Computed values

| Compound | Symmetry | Method | Remark | Volume [Å^3/atom] |
|---|---|---|---|---|
| Mg2IrAl3 | P63/mmc | GGA-PBEsol | - | 16.6 |
| monoclinic Pt4Ag2Se5S | Cm | PET-OMat-S+D3(BJ) (machine-learned potential) | - | 19.6 |
| TiSnS3Se | Pm | r2SCAN+D3(BJ) | - | 22.1 |
| tetragonal Pd10Pb2BiSb | I4/mmm | MACE-MPA-0 (machine-learned potential) | - | 18.7 |
| BaSrNi2Pb6 | Amm2 | GGA-PBEsol | - | 26.9 |
| rhombohedral FeCo2Ni | R3m | r2SCAN meta-GGA | - | 11.0 |
| monoclinic Cd3Zn2Se3Te2 | Cm | HSE06 hybrid DFT | - | 28.9 |
| monoclinic Sn6Se2S3 | C2 | GGA-PBEsol | - | 24.6 |
| triclinic Mg4ZnSSe4 | P1 | r2SCAN+rVV10 | - | 24.5 |
| CaC4O4 | I41/amd | GGA-PBEsol | - | 13.5 |
| triclinic ordered PbSe0.25Te0.75 | P-1 | MACE-MPA-0 (machine-learned potential) | - | 34.1 |
| tetragonal RuIr2Co | P4/mmm | r2SCAN meta-GGA | doubtful | 13.3 |